Computed values

Formula & System & Functional & Remark & Result \\
\hline
wurtzite AlN with Mg on 12.5% of the cation sites and Zr on 12.5% of the cation sites & stress-free, one quasi-random Al36Mg6Zr6N48 cell, lowest unconstrained path found for polarization reversal in 48 formula units & HSE06 on r2SCAN+rVV10 geometries & - & calculated band-gap energy (at the transition state) 3.29 eV \\
Gd-substituted Pbca ZrO2 (antipolar orthorhombic), Gd/(all cations) = 12.5%, compensating O vacancy site fraction = 3.12% & stress-free, one quasi-random Zr28Gd4O62 cell & r²SCAN & not checked against measurements; 4f levels left out & calculated band-gap energy (counting any defect levels) 4.12 eV \\
wurtzite GaN with Sc on 41.7% of the cation sites & (0001) film at +2% biaxial strain, one quasi-random Ga28Sc20N48 cell, lowest unconstrained path found for polarization reversal in 48 formula units & HSE06 on r2SCAN+rVV10 geometries & - & calculated band-gap energy (at the transition state) 3.19 eV \\
stack of α-In2Se3-type Ga2Se3 (fourfold side up), α-In2Se3-type Ga2Se3 (fourfold side down) and α-In2Se3-type Ga2Se3 (fourfold side down) (bottom to top) in AcBbA BcCaB CaAbC stacking & sites lettered from the bottom, anions in capitals & HSE06 on r2SCAN+rVV10 geometries & not checked against measurements & calculated band-gap energy 0.40 eV \\
tetragonal P42/nmc ZrO2 with Yb substituting 18.8% of the cation sites and charge-compensating vacancies on 4.69% of the O sites & stress-free, one quasi-random Zr26Yb6O61 cell & GGA-PBEsol & not checked against measurements; nearer to cubic than to tetragonal; 4f levels left out & calculated band-gap energy (counting any defect levels) 3.76 eV \\
Ce-doped tetragonal HfO2 (P42/nmc) with 37.5% of the cation sites substituted & stress-free, one quasi-random Hf20Ce12O64 cell & HSE06 on r2SCAN+rVV10 geometries & not checked against measurements; the tetragonal cell is distorted, and is tetragonal only on average & calculated band-gap energy (counting any defect levels) 3.73 eV \\
tetragonal P42/nmc HfO2 with In substituting 12.5% of the cation sites and charge-compensating vacancies on 3.12% of the O sites & stress-free, one quasi-random Hf28In4O62 cell & HSE06 & not checked against measurements; the tetragonal cell is distorted, and is tetragonal only on average & calculated band-gap energy (counting any defect levels) 5.22 eV \\
tetragonal (P42/nmc) HfO2 with Sm on 6.25% of the cation sites and compensating vacancies on 1.56% of the O sites & stress-free, one quasi-random Hf30Sm2O63 cell & HSE06 on r2SCAN+rVV10 geometries & not checked against measurements; the tetragonal cell is distorted, and is tetragonal only on average; 4f levels left out & calculated band-gap energy (counting any defect levels) 6.09 eV \\